H-terminated Si(100)-(2×1) (one H per dimer atom), surface Si atom (bonded to 3 Si, and to Zr of the adsorbate; 0.2 Å above the adsorbate-free surface's top heavy atom) beside the adsorbed product of the step Si-H* + Zr(NMe2)4 → Si-Zr(NMe2)3* + HNMe2, 0.85 nm⁻² coverage by r2SCAN ΔSCF on r2SCAN+rVV10 geometries (remark: its lab check passed, but had no case like this; the product may have lower forms) => BE(Si 2p3/2) relative to E_vac of the surface prior to adsorption (single-line experimental calibration) 103.45 eV, Si 2p3/2 binding energy shift relative to the substrate peak -0.40 eV, initial-state Si 2p3/2 chemical shift referenced to the substrate signal -0.42 eV, Si 2p3/2 core-level shift from the substrate line (final-state part only) 0.02 eV
OH-terminated amorphous SiO2 (4.1 OH nm⁻²), surface Si atom (bonded to 3 O, and to F of the adsorbate; 1.2 Å below the adsorbate-free surface's top heavy atom) beside reacted BF3 (split into BF2 (on O) and F (on Si)), 0.69 nm⁻² coverage by HSE06 ΔSCF on r2SCAN+rVV10 geometries (remark: its lab check passed, but had no case like this; one small patch, and a learned potential made the glass; the surface is metastable, as it has a lower form; other products may be lower) => BE(Si 2p3/2) relative to E_vac of the surface prior to adsorption (single-line experimental calibration) 109.71 eV, Si 2p3/2 binding energy shift relative to the substrate peak 0.79 eV
adsorbate-free (111) surface of CoSi2 with Si/Co/Si as its top three atomic layers, surface Si atom (bonded to 3 Co and 2 Si, and to Cl and Hf of the adsorbate; level with the adsorbate-free surface's top heavy atom; one of 2 alike) beside intact adsorbed HfCl4, 0.91 nm⁻² coverage by RPBE ΔSCF on r2SCAN+rVV10 geometries (remark: its lab check passed, but had no case like this; at best metastable, as a reacted form is lower) => Si 2p3/2 binding energy (referenced to the Fermi level, calibrated to one measured line) 99.51 eV, Si 2p3/2 binding energy shift relative to the substrate peak 0.01 eV
pristine NiSi(010) in the Pnma setting with b as the smallest lattice parameter, surface Si atom (bonded to 4 Ni and Si, and to O of the adsorbate; 0.2 Å above the adsorbate-free surface's top heavy atom) beside intact adsorbed OH, 0.89 nm⁻² coverage by r2SCAN ΔSCF on r2SCAN+rVV10 geometries (remark: its lab check passed, but had no case like this; the thin slab distorts; the surface is metastable, as it has a lower form) => Si 2p3/2 binding energy (referenced to the Fermi level, calibrated to one measured line) 99.81 eV, Si 2p3/2 binding energy shift relative to the substrate peak 0.25 eV, initial-state Si 2p3/2 chemical shift referenced to the substrate signal -0.02 eV, Si 2p3/2 core-level shift from the substrate line (final-state part only) 0.27 eV